## S₁₅SeSrZn₁₅ (space group #7)
r2SCANh results
crystallographic density Dx: 4.14 g/cm^3

## Ba-Pt compound Ba₂Pt (space group #62)
r2SCAN+rVV10 results
atomic volume: 35.1 Å³ per atom